When an O atom (bonded to 1 In and 2 Ga at 1.89 to 2.22 Å) in low-density non-crystalline InGaZnO4 (mass density 4.75 g/cm³) (undefected host, quenched structure no. 4) is calculated with r2SCAN with semicore states (remark: such values missed their lab check; a learned potential made the glass), the nuclear quadrupole coupling constant C_Q of ¹⁷O is 4.80 MHz.